{"formula": "Tl3AgU2Te6", "sg": "C2/m", "xc": "r²SCAN+rVV10", "sizes of spin moments (with spin-orbit coupling, U) [μB]": 2.06, "net spin moment (with spin-orbit coupling) [μB per formula unit]": 3.85}